RPBE ΔSCF on r2SCAN+rVV10 geometries predicts that a C atom (in C2H6N; bonded to 3 H and N; one of 2 alike) of the adsorbed product of the step SiMe3(NMe2) → SiMe3* + NMe2* on adsorbate-free Au(111) (at a coverage of 0.86/nm²) (remark: its lab check passed, but had no case like this; the real surface's full reconstruction is left out; the product may have lower forms) has a BE(C 1s) relative to the Fermi edge with single-line experimental calibration of 284.73 eV. PBEsol ΔSCF on r2SCAN+rVV10 geometries predicts that a C atom (bonded to 3 H and C; one of 2 alike) of intact adsorbed iPrOH on clean GaAs(110) surface (at a coverage of 0.74/nm²) (remark: its lab check passed, but had no case like this) has a C 1s binding energy (referenced to the vacuum level of the adsorbate-free surface, calibrated to one measured line) of 290.18 eV. r2SCAN ΔSCF on r2SCAN+rVV10 geometries predicts that a C atom (in C2H6In; bonded to 3 H and In; one of 2 alike) of the adsorbed product of the step InMe3 → InMe2* + Me* on bare Co(0001) (coverage 1.19 per nm²) (remark: its lab check passed, but had no case like this; the product may have lower forms) has a BE(C 1s) relative to the Fermi edge with single-line experimental calibration of 282.96 eV. HSE06 ΔSCF on r2SCAN+rVV10 geometries gives a C atom (bonded to H, 2 C and Hf; one of 5 alike) of intact adsorbed HfCp(NMe2)3 on F-terminated Si(100)-(2×1) (one F per dimer atom) (at a coverage of 0.85/nm²) (remark: its lab check passed, but had no case like this; partly dissociated, with a bond stretched by over 18%; at best metastable, as a reacted form is lower) a C 1s binding energy (referenced to the vacuum level of the adsorbate-free surface, calibrated to one measured line) of 290.67 eV. HSE06 ΔSCF on r2SCAN+rVV10 geometries gives a C atom (in C11H20O2; bonded to H and 2 C) of reacted 2,2,6,6-tetramethyl-3,5-heptanedione (enol) (turned into C12H23O2 (with CH3 from the slab, on Si)) on amorphous SiO2 terminated with 2.1 OSiMe3 and 2.1 OH per nm² (at a coverage of 0.69/nm²) (remark: its lab check passed, but had no case like this; one small patch, and a learned potential made the glass; the surface is metastable, as it has a lower form; other products may be lower) a C 1s binding energy (referenced to the vacuum level of the adsorbate-free surface, calibrated to one measured line) of 288.46 eV. r2SCAN ΔSCF on r2SCAN+rVV10 geometries gives a C atom (in C6H14N; bonded to 3 H and C; one of 4 alike) of the adsorbed product of the step SiH3* → SiH2* + H* (earlier: SiH3(NiPr2) dissociates at its bond to NiPr2) on bare wurtzite ZnO(10-10) (coverage 0.75 per nm²) (remark: its lab check passed, but had no case like this; the product may have lower forms) a C 1s binding energy (referenced to the vacuum level of the adsorbate-free surface, calibrated to one measured line) of 289.27 eV. PBEsol ΔSCF on r2SCAN+rVV10 geometries gives a C atom (in C2H5Zn; bonded to 2 H, C and Zn) of the adsorbed product of the step O-H* + ZnEt2 → O-ZnEt* + C2H6 on La2O3(0001) (hexagonal, hydroxylated, 10.0 OH/nm²) (at a coverage of 0.83/nm²) (remark: its lab check passed, but had no case like this; one of several forms of this termination; the surface is metastable, as it has a lower form; the product may have lower forms; a little less sure, as it converged slowly) a C 1s binding energy (referenced to the vacuum level of the adsorbate-free surface, calibrated to one measured line) of 287.56 eV. r2SCAN ΔSCF on r2SCAN+rVV10 geometries gives a C atom (in C6O5W; bonded to W, and to 2 Si and 2 Ti of the surface) of reacted W(CO)6 (split into C6O5W (on Si and Ti) and O (on Si and Ti)) on clean C54-TiSi2(001) slab (at a coverage of 0.64/nm²) (remark: its lab check passed, but had no case like this; the thin slab distorts; the surface is metastable, as it has a lower form; other products may be lower) a BE(C 1s) relative to the Fermi edge with single-line experimental calibration of 282.72 eV.